compound	case	functional	remark	result
a-Al2O3	Al-site Ag (Ag_{Al})	DFT-HSE06	this method failed its lab check; a learned potential made the glass	CTL standard deviation across sites, (0/-1), relative to E_VBM 0.51 eV; CTL standard deviation across sites, (-1/-2), relative to E_VBM 0.25 eV; CTL standard deviation across sites, (0/-2), relative to E_VBM 0.24 eV
a-Al2HfO5	Al-site B (B_{Al}), average over sites	DFT-HSE06	this method missed its lab check; a learned potential made the glass; only 2 of 6 sites gave a value	vertical transition level (+1 → 0) relative to the valence band maximum 2.47 eV; vertical trap depth below the conduction band edge for q = +1 → 0 3.39 eV